Calculated properties

| Formula | Symmetry | Case | Method | Remark | Result |
|---|---|---|---|---|---|
| monoclinic La4PdPS2 | P2/m | - | PET-OMat-S (machine-learned potential) | - | lowest ω_opt(Γ) (< 0 if imaginary) 64.66 cm⁻¹ |
| rhombohedral BaZnC2O6 | R-3m | - | HISS | - | theoretical E_g 6.2 eV |
| trigonal Pt2Cu7 | P-31m | - | GGA-PBEsol | - | atomic volume 12 Å3/atom |
| Pb4CdS4Se | R3m | - | HSE | - | theoretical E_g 1.0 eV |
| Pd2Ni3GeSi3 | Amm2 | +2.4% shear strain between [010] and [100] | r²SCAN | doubtful | density of electronic states g(E) within roughly 0.2 eV on either side of the Fermi level 0.324 states/eV per atom |
| Co2AuSn4 | R-3m | - | OFR2 | doubtful: it includes the strain energy of another functional's geometry | E_form -0.1 eV/atom |
| triclinic C28H24N2O4S4 | P-1 | at 1.5 GPa | r2SCAN+D3(BJ) | - | CBM effective mass 1.75 m₀ |
| rhombohedral B5PAs3Sb | R3m | +0.5% biaxial strain in the (0001) plane | GGA-PBEsol | - | CBM effective mass 0.32 m₀ |
| AuCu7 | Fm-3m | - | MACE-MPA-0 (machine-learned potential) | - | bulk elastic modulus 133 GPa |
| tetragonal Rh2AgGe | P4/mmm | P4/mmm order with 33% unlike pairs | HISS+SOC | - | density of electronic states g(E) within roughly 0.4 eV on either side of the Fermi level 0.295 states/eV per atom |
| tetragonal Na5FCl4 | I4/mmm | - | r²SCAN | - | atomic volume 22 Å3/atom |
| tetragonal PbGe9 | I-4m2 | - | r²SCAN | - | E_form 0.1 eV/atom |
| trigonal Hg2MgSSe2 | P-3m1 | - | GGA-PBEsol | - | bulk elastic modulus 73 GPa |
| tetragonal NbNi2Al3 | P4/mmm | - | rMS-RPBEl | - | density of electronic states g(E) within roughly 0.2 eV on either side of the Fermi level 0.409 states/eV per atom |
| rhombohedral Rh3Ag2 | R-3m | - | GGA-PBEsol | - | atomic volume 15 Å3/atom |
| tetragonal Ca2CuGa3Al4 | P-4m2 | - | r2SCAN+rVV10 | - | E_form -0.4 eV/atom |
| CsKTeSe | P3m1 | +2.4% uniaxial strain along [11-20] | HSE | - | CBM effective mass 0.35 m₀ |
| monoclinic NaSbO2 (sodium antimonite) | C2/c | - | MACE-MPA-0 (machine-learned potential) | - | E_form -1.7 eV/atom |
| TaMo2Se4Te2 | P3m1 | - | HSE06+D3(BJ) | doubtful: it includes the strain energy of another functional's geometry | E_form -0.5 eV/atom |
| monoclinic ordered Mg0.125Zn0.875O | Cm | +1.6% biaxial strain in the (100) plane | GGA-PBEsol | - | CBM effective mass 0.17 m₀ |
| SrZrPI | R3m | - | SCAN | - | ⟨v_F⟩ 1.543 10⁵ m/s |
| Cu2Cr3TaS8 | R-3m | - | LDA | not the ground state; doubtful: it includes the strain energy of another functional's geometry | E_form -0.7 eV/atom |
| tetragonal NaAlSe2 | I-42d | on the lattice of AgAlSe2 | HSE | - | theoretical lowest direct band-gap energy E_dir 4.352 eV; orientationally averaged effective hole mass (harmonic average) 1.644 m₀ |
| tetragonal CdPb4S5 | I4/mmm | +1% uniaxial strain along [100] | GGA-PBEsol | - | atomic volume 25 Å3/atom |